Simulation summary

Compound & Case & Theory & Remark & Impurity segregation energy with respect to the substitutional position in bulk Cu (negative = attractive) [eV] \\
\hline
Ti at the Σ11 (332)[1-10] symmetric tilt grain boundary in fcc Cu & substituting on the most open Cu site, one solute atom per 1.20 nm² & r2SCAN & this method missed its lab check & -0.31 \\